Task: estimate the r2SCAN+rVV10 result for c-CeO2(110) (fluorite, Fm-3m, free-standing slab, 8 cation layers) (with 2 NH3 taken up on each face per 42 Å² cell) (remark: not checked against measurements).
Answer: surface stress along the cell's 5.43 Å edge (positive if tensile) -0.32 N/m, surface stress perpendicular to the cell's 5.43 Å edge (positive if tensile) 2.37 N/m and magnitude of the shear surface stress along the cell's 5.43 Å edge 0.00 N/m